Simulation summary

- O vacancy capturing one H in amorphous In-Zn-O (In:Zn = 2:1): HISS (remark: a learned potential made the glass; not checked against measurements; leaves out sites that trap nothing; some of its traps are shallow in r2SCAN, and may ionise in a larger cell) standard deviation over sites of the transition level (+1/-1) 0.37 eV, standard deviation over sites of the transition level (+1/-1, after any downhill hop at each charge) 0.33 eV
- α-cristobalite SiO2(101) with 4.9 single silanols per nm², etch step (*O)SiF3 + CH2F2(g) → *OCH2F + SiF4(g) (CH2F2 breaking the last Si-O back bond; once the site has reacted with 2 HF), 1.63 nm² cell: HSE06-D3(BJ)//r²SCAN+rVV10 with a CCSD(T) cluster correction (remark: not checked against measurements) adsorption energy before reaction (negative if bound) -0.33 eV, reaction energy (from the separated reactants to the separated products) -0.01 eV, reaction energy (from the separated reactants to the adsorbed products, before desorption) -0.43 eV, desorption energy of the gaseous product 0.42 eV